Task: estimate the HSE06 on r2SCAN geometries result for an O atom (bonded to 2 Ga and 1 Zn at 1.81 to 1.94 Å) in amorphous InGaZnO4 (cooled at 3 K/ps) (defect-free, quenched sample 2) (remark: such values missed their lab check; a learned potential made the glass).
Answer: quadrupole coupling C_Q of ¹⁷O 5.80 MHz

Q: What does HSE06 on r2SCAN geometries give for an O atom (bonded to 3 In and 1 Zn; 3.15 Å from the defect) at an O vacancy (charge +2; the missing O was bonded to 1 In and 2 Ga; nearest metals In at 2.1 Å, Ga at 2.6 Å, Ga at 2.7 Å, Zn at 3.2 Å and In at 3.3 Å) in amorphous In-Ga-Zn oxide (In:Ga:Zn = 2:1:1) (remark: such values missed their lab check; a learned potential made the glass; the sign means little, as η is near 1)?
A: The quadrupole coupling C_Q of ¹⁷O is -3.19 MHz.

Q: What does DFT-r2SCAN give for an O atom (bonded to 3 In and 1 Zn at 1.93 to 2.21 Å) in amorphous indium gallium zinc oxide with an atomic ratio of In:Ga:Zn = 10:1:1 (defect-free, quenched sample 2) (remark: such values missed their lab check; a learned potential made the glass)?
A: The quadrupole coupling C_Q of ¹⁷O is -2.08 MHz and the field-gradient asymmetry η is 0.23.

Q: What does DFT-r2SCAN give for an O atom (bonded to 3 Ga; to 4 Ga without the defect; 3.75 Å from the defect) at an O vacancy holding two H (charge 0; as two H on metals; the missing O was bonded to 3 Ga; nearest metals Ga at 1.6 Å, Ga at 2.2 Å, Ga at 3.1 Å, Zn at 3.2 Å and Ga at 3.3 Å) in amorphous Ga-Zn oxide (Ga:Zn = 2:1) (remark: such values missed their lab check; a learned potential made the glass)?
A: The quadrupole coupling C_Q of ¹⁷O is 4.63 MHz and the field-gradient asymmetry η is 0.53.

Task: estimate the LAK on r2SCAN geometries result for an O atom (bonded to 3 Ga; 2.76 Å from the defect) at an O vacancy holding one H (charge +1; as H on metal; the missing O was bonded to 3 Ga; nearest metals Ga at 1.7 Å, Ga at 1.9 Å, Ga at 2.1 Å, Ga at 3.3 Å and Ga at 3.4 Å) in amorphous Ga2O3 (a-Ga2O3) (remark: such values missed their lab check; a learned potential made the glass).
Answer: quadrupole coupling C_Q of ¹⁷O 5.60 MHz

Q: What does DFT-r2SCAN give for an O atom (bonded to 1 Ga and 3 Zn; 3.97 Å from the defect) at an O vacancy holding one H (charge +1; as H on metal; the missing O was bonded to 4 Zn; nearest metals Zn at 1.9 Å, Zn at 2.1 Å, Zn at 2.4 Å, Zn at 2.8 Å and Zn at 2.9 Å) in amorphous indium gallium zinc oxide with an atomic ratio of In:Ga:Zn = 1:1:4 (remark: such values missed their lab check; a learned potential made the glass)?
A: The quadrupole coupling C_Q of ¹⁷O is -1.32 MHz and the field-gradient asymmetry η is 0.68.

Task: estimate the HSE06 on r2SCAN geometries result for an O atom (bonded to 1 In and 2 Ga at 1.85 to 2.16 Å) in amorphous indium gallium zinc oxide with an atomic ratio of In:Ga:Zn = 2:2:1 (defect-free, quenched sample 2) (remark: such values missed their lab check; a learned potential made the glass).
Answer: quadrupole coupling C_Q of ¹⁷O 5.65 MHz

Q: What does DFT-r2SCAN give for an O atom (bonded to 1 In, 1 Ga and 2 Zn; 3.85 Å from the defect) at interstitial H (charge -1; as a hydroxyl; nearest metals Zn at 2.4 Å, Zn at 2.4 Å, Zn at 2.6 Å, In at 2.9 Å and In at 3.0 Å) in amorphous indium gallium zinc oxide with an atomic ratio of In:Ga:Zn = 2:1:2 (remark: such values missed their lab check; a learned potential made the glass; it may ionize in a larger cell; metals trap two of the electrons, and in HSE06 such forms are almost never as stable as charge +1; includes a lasting rearrangement of the glass; the sign means little, as η is near 1)?
A: The quadrupole coupling C_Q of ¹⁷O is 1.54 MHz and the field-gradient asymmetry η is 0.92.

Q: What does LAK on r2SCAN geometries give for an O atom (bonded to 2 In and 2 Zn; 3.49 Å from the defect) at an O vacancy (charge 0; the missing O was bonded to 1 In, 2 Ga and 1 Zn; nearest metals In at 1.7 Å, Ga at 2.0 Å, Zn at 2.1 Å, Ga at 2.2 Å and In at 3.7 Å) in amorphous In-Ga-Zn oxide (In:Ga:Zn = 3:1:2) (remark: such values missed their lab check; a learned potential made the glass; it may ionize in a larger cell)?
A: The quadrupole coupling C_Q of ¹⁷O is -1.64 MHz.

Task: estimate the HSE06 on r2SCAN geometries result for an O atom (bonded to 3 In; to 4 In without the defect; 1.99 Å from the defect) at an O vacancy (charge +2; the missing O was bonded to 4 In; nearest metals In at 2.0 Å, In at 2.4 Å, In at 2.5 Å, In at 2.7 Å and In at 3.2 Å) in amorphous In2O3 (remark: such values missed their lab check; a learned potential made the glass; includes a lasting rearrangement of the glass).
Answer: quadrupole coupling C_Q of ¹⁷O 5.12 MHz

Task: estimate the HSE06 on r2SCAN geometries result for an O atom (bonded to 1 In and 2 Zn; 3.95 Å from the defect) at interstitial H (charge +1; as a hydroxyl; nearest metals Zn at 2.6 Å, In at 2.7 Å, In at 2.7 Å, In at 2.9 Å and Zn at 2.9 Å) in amorphous In-Ga-Zn oxide (In:Ga:Zn = 5:1:6) (remark: such values missed their lab check; a learned potential made the glass).
Answer: quadrupole coupling C_Q of ¹⁷O -2.64 MHz

Task: estimate the DFT-r2SCAN result for an O atom (bonded to 1 In, 1 Ga and 2 Zn at 1.90 to 2.27 Å) in amorphous In-Ga-Zn oxide (In:Ga:Zn = 4:2:3) (defect-free, quenched sample 3) (remark: such values missed their lab check; a learned potential made the glass).
Answer: quadrupole coupling C_Q of ¹⁷O 1.75 MHz and field-gradient asymmetry η 0.47

Q: What does LAK on r2SCAN geometries give for an O atom (bonded to 2 In and 1 Ga; 2.46 Å from the defect) at interstitial H (charge -1; as H on metal; nearest metals Ga at 1.5 Å, Ga at 3.0 Å, In at 3.0 Å, Ga at 3.1 Å and Ga at 3.2 Å) in amorphous InGaO_x (In/Ga = 3/1) (remark: such values missed their lab check; a learned potential made the glass; usually not the lowest form at this charge)?
A: The quadrupole coupling C_Q of ¹⁷O is 5.56 MHz.

Task: estimate the DFT-r2SCAN result for an O atom (bonded to 3 In and 1 Ga; 3.51 Å from the defect) at interstitial H (charge +1; as a hydroxyl; nearest metals Ga at 2.4 Å, In at 2.7 Å, Ga at 2.8 Å, In at 2.9 Å and In at 3.1 Å) in amorphous InGaO_x (In/Ga = 1/1) (remark: such values missed their lab check; a learned potential made the glass; includes a lasting rearrangement of the glass).
Answer: quadrupole coupling C_Q of ¹⁷O 3.68 MHz and field-gradient asymmetry η 0.26

Task: estimate the LAK on r2SCAN geometries result for an O atom (bonded to 1 In and 2 Ga; 2.60 Å from the defect) at interstitial H (charge +1; as a hydroxyl; nearest metals Ga at 2.4 Å, Ga at 2.5 Å, In at 2.6 Å, In at 2.9 Å and In at 3.1 Å) in amorphous InGaO_x (In/Ga = 1/2) (remark: such values missed their lab check; a learned potential made the glass).
Answer: quadrupole coupling C_Q of ¹⁷O 5.69 MHz

Task: estimate the HSE06 on r2SCAN geometries result for an O atom (bonded to 1 In and 4 Zn; 3.39 Å from the defect) at interstitial H (charge +1; as a hydroxyl; nearest metals Zn at 2.5 Å, Zn at 2.5 Å, Zn at 2.5 Å, Zn at 2.6 Å and Zn at 2.7 Å) in amorphous In-Zn oxide (In:Zn = 1:3) (remark: such values missed their lab check; a learned potential made the glass).
Answer: quadrupole coupling C_Q of ¹⁷O 2.87 MHz

Task: estimate the HSE06 on r2SCAN geometries result for an O atom (bonded to 1 Ga and 3 Zn; 2.65 Å from the defect) at an O vacancy holding one H (charge +1; as H on metal; the missing O was bonded to 2 Ga and 1 Zn; nearest metals Ga at 1.7 Å, Zn at 2.9 Å, Ga at 3.0 Å, Zn at 3.4 Å and Zn at 3.4 Å) in amorphous GaZnO_x (Ga/Zn = 1/2) (remark: such values missed their lab check; a learned potential made the glass).
Answer: quadrupole coupling C_Q of ¹⁷O 2.40 MHz

Task: estimate the r2SCAN with semicore states result for an O atom (bonded to 1 In, 1 Ga and 1 Zn at 1.80 to 2.13 Å) in amorphous indium gallium zinc oxide with an atomic ratio of In:Ga:Zn = 4:1:1 (defect-free, quenched sample 1) (remark: such values missed their lab check; a learned potential made the glass).
Answer: quadrupole coupling C_Q of ¹⁷O 4.67 MHz

Q: What does LAK on r2SCAN geometries give for an O atom (bonded to 2 In and 1 Zn; to 3 In and 1 Zn without the defect; 3.18 Å from the defect) at interstitial H (charge -1; as H on metal; nearest metals Ga at 1.6 Å, Zn at 2.1 Å, Zn at 3.0 Å, In at 3.2 Å and Zn at 3.3 Å) in amorphous indium gallium zinc oxide with an atomic ratio of In:Ga:Zn = 1:1:2 (remark: such values missed their lab check; a learned potential made the glass; usually not the lowest form at this charge; includes a lasting rearrangement of the glass)?
A: The quadrupole coupling C_Q of ¹⁷O is 3.49 MHz.

Task: estimate the LAK on r2SCAN geometries result for an O atom (bonded to 3 Zn; 2.77 Å from the defect) at interstitial H (charge +1; as a hydroxyl; nearest metals Zn at 2.3 Å, Zn at 2.4 Å, Zn at 2.5 Å, Zn at 2.7 Å and Zn at 3.0 Å) in amorphous GaZnO_x (Ga/Zn = 1/5) (remark: such values missed their lab check; a learned potential made the glass).
Answer: quadrupole coupling C_Q of ¹⁷O 2.66 MHz

Q: What does r2SCAN with semicore states give for an O atom (bonded to 2 Ga and 2 Zn at 1.90 to 2.21 Å) in amorphous In-Ga-Zn oxide (In:Ga:Zn = 1:3:6) (defect-free, quenched sample 4) (remark: such values missed their lab check; a learned potential made the glass)?
A: The quadrupole coupling C_Q of ¹⁷O is 4.21 MHz.

Task: estimate the HSE06 on r2SCAN geometries result for an O atom (bonded to 4 In at 2.12 to 2.27 Å) in amorphous indium gallium zinc oxide with an atomic ratio of In:Ga:Zn = 3:1:1 (defect-free, quenched sample 1) (remark: such values missed their lab check; a learned potential made the glass).
Answer: quadrupole coupling C_Q of ¹⁷O 2.28 MHz

Q: What does DFT-r2SCAN give for an O atom (bonded to 1 In, 1 Ga and 2 Zn; 3.17 Å from the defect) at an O vacancy holding one H (charge +1; as H on metal; the missing O was bonded to 1 In, 2 Ga and 1 Zn; nearest metals Zn at 1.9 Å, In at 2.0 Å, Ga at 2.4 Å, Ga at 2.9 Å and Ga at 3.2 Å) in amorphous indium gallium zinc oxide with an atomic ratio of In:Ga:Zn = 1:2:1 (remark: such values missed their lab check; a learned potential made the glass; includes a lasting rearrangement of the glass)?
A: The quadrupole coupling C_Q of ¹⁷O is 2.49 MHz and the field-gradient asymmetry η is 0.32.